Computed values

Calculations on Pb2SnSiP4 (I-4, no. 82) with r²SCAN+rVV10 yield a CBM effective mass of 0.32 m_0.
Calculations on Cs2TlCl5 (I4mm, no. 107) (-0.75% uniaxial strain parallel to [110]) with PBEsol yield a CBM effective mass of 0.60 m_0.
With r2SCAN, we obtain for SnC (tin monocarbide) (P6_3mc, no. 186) (+1.6% [11-20] uniaxial strain, lateral dimensions fixed) a CBM effective mass of 0.09 m_0.
Calculations on davemaoite (monocalcium silicate) (Pm-3m, no. 221) with r2SCAN yield a CBM effective mass of 0.38 m_0.
Calculations on ZnGaAlS4 (I-4, no. 82) (at 1 gigapascals) with r2SCAN yield a CBM effective mass of 0.33 m_0.
Calculations on SbAs3Te6 (P2_1/m, no. 11) ((001) biaxial strain, ε = +1.2%) with r2SCAN yield a CBM effective mass of 0.21 m_0.
With HISS+SOC, we obtain for C10H12P2O4 (P-1, no. 2) a CBM effective mass of 1.38 m_0.
Calculations on C14H12O8S4 (P-1, no. 2) (+2.4% uniaxial strain parallel to [100]) with LDA yield a CBM effective mass of 3.36 m_0.
Calculations on HfSn3O8 (C2/m, no. 12) with revTPSS yield a CBM effective mass of 0.27 m_0.
Calculations on RuF2I2 (Cmmm, no. 65) with r²SCAN+rVV10 (remark: not the ground state; doubtful: it relaxed to a cell whose proportions differ from the given one's by over 8%) yield a CBM effective mass of 1.16 m_0.
With LAK, we obtain for Mg4Zn3O7 (R-3m, no. 166) a CBM effective mass of 0.37 m_0.
Calculations on SiF4 (silicon(IV) fluoride) (C2/c, no. 15) (in the unit cell of GeF4) with r²SCAN+D3(BJ) yield a CBM effective mass of 0.63 m_0.
Calculations on Cd3Hg2ZnTe6 (P3m1, no. 156) with TASK yield a CBM effective mass of 0.09 m_0.
Calculations on GaBN2 (P3m1, no. 156) ((0001) biaxial strain, ε = +2%) with SCAN yield a CBM effective mass of 0.32 m_0.
With PBEsol+D3, we obtain for chalcopyrite copper thiogallate (-3% uniaxial strain parallel to [110]) a CBM effective mass of 0.13 m_0. Measurements on unstrained CuGaS2 (I-42d) find an electron mass of 0.13 m_e (phase-shift-difference).
With r2SCAN, we obtain for ScCsSe2 (R-3m, no. 166) a CBM effective mass of 0.57 m_0.